Computed values

diamond cubic elemental silicon (space group Fd-3m), Bi$_{Si}$-C$_{Si}$ pair, total magnetic moment 1 μB for q = 0 and 0 μB for q = -1 by DFT (r2SCAN) (remark: such values missed their lab check) → Franck–Condon energy E$_{FC}$ in final charge state 0, from the ground-state geometry of initial charge state -1 0.12 eV, S$_{HR}$ in charge state 0, from the geometry of charge state -1 4.6, 1D effective phonon energy ħΩ, charge 0, 0/-1 CCD 26 meV, Franck–Condon energy E$_{FC}$ in final charge state -1, from the ground-state geometry of initial charge state 0 0.09 eV, S$_{HR}$ in charge state -1, from the geometry of charge state 0 3.8, 1D effective phonon energy ħΩ, charge -1, 0/-1 CCD 24 meV